DFT results

Calculations on the ligand transfer F* + Al(C2H5)3 → C2H5* + AlF(C2H5)2, which hands C2H5 to a top Zr atom (originally bonded to 5 F and 3 O) on fluorinated (-111)-oriented slab of monoclinic ZrO2 with 18.0 × 10¹⁴ fluorine atoms per cm² (1.33 nm² cell) with r2SCAN+rVV10 (remark: the starting site has a lower form; the surface is metastable, as it has a lower form) yield a C-Zr distance at the transition state (a bond that the reaction forms) of 2.38 Å, a Al-F distance at the transition state (a bond that the reaction forms) of 1.76 Å, a Al-C distance at the transition state (a bond that the reaction breaks) of 2.48 Å, a F-Zr distance at the transition state (a bond that the reaction breaks) of 2.14 Å and a lower bound on the transition state's imaginary frequency of 77 cm-1.